Calculated properties

With HSE06 ΔSCF, we obtain for a Si atom (bonded to 3 O at 1.64 Å and 1 Si at 2.41 Å; 1.4 Å from the defect's centre; 2.6 Å into the amorphous SiO2 from the interface at the Si face (0001) of 4H-SiC) at an O vacancy (charge +2; 2.7 Å into the amorphous SiO2 from the interface at the Si face (0001) of 4H-SiC) in a stack of SiO₂ on the {0001} faces of 4H-SiC (remark: atoms' shifts narrowly missed their lab check; one small model of the interface; the frozen core made Si's shifts 12% too large in test molecules; includes this model's interface dipole; not converged with the cell's size) a Si 2p XPS chemical shift from the mean binding energy in the defect-free 4H-SiC interior of 2.13 eV.
With r2SCAN ΔSCF on HSE06 geometries, we obtain for a Si atom (bonded to 2 O at 1.65 Å, 1 B at 1.98 Å and 1 Si at 2.41 Å; bonded to the added B; 0.5 Å into the amorphous SiO2 from the interface) at a Si dangling bond (backed by three Si, a centre of the Pb family) with B in place of the Si (charge 0; 1.2 Å into the Si from the interface) in a stack of SiO₂ film on the Si(001) substrate in model 3 (remark: atoms' shifts narrowly missed their lab check; one small model of the interface; the frozen core made Si's shifts 12% too large in test molecules; includes this model's interface dipole) a ΔEB(Si 2p) referenced to the mean EB inside the Si without the defect of 1.77 eV.